Calculated properties

Within r2SCAN with spin–orbit coupling, valence-band holes in InTeS (space group P21/c) (remark: The undoped crystal's own electrons and holes change the coefficient by 10 μV/K or more up to 10¹⁹ per cm³ at 300 K, up to 10²⁰ at 600 K and up to 10²⁰ at 900 K, and the second set's often at heavier doping and lower temperature too. Those values hang on the gap, and on giving electrons and holes the same relaxation time. r2SCAN usually makes a gap too narrow. HSE06 gives these bands a gap of 0.46 eV) is found to have a Seebeck coefficient (1e+18 cm⁻³ doping, 900 K) of 23 μV/K, a Seebeck coefficient (1e+19 cm⁻³ doping, 900 K) of 38 μV/K, a Seebeck coefficient (1e+20 cm⁻³ doping, 900 K) of 154 μV/K and a Seebeck coefficient (1e+21 cm⁻³ doping, 900 K) of 112 μV/K.